DFT results

Calculations on SrScAgTe3 [P21/m] with DFT-PBEsol yield a lowest Γ-point phonon frequency excluding acoustic modes (imaginary reported as negative) of 35.30 1/cm.

Calculations on AuSn2Bi [R-3m, No. 166] with DFT-PBEsol yield a lowest Γ-point phonon frequency excluding acoustic modes (imaginary reported as negative) of 49.82 1/cm.

With MACE-MPA-0 (machine-learned potential), we obtain for Ca2GeP2 [Cmc2_1, No. 36] a lowest Γ-point phonon frequency excluding acoustic modes (imaginary reported as negative) of 72.42 1/cm.

With MACE-MPA-0 (machine-learned potential), we obtain for Co6GaAl5 [Cmmm, No. 65] a lowest Γ-point phonon frequency excluding acoustic modes (imaginary reported as negative) of 138.7 1/cm.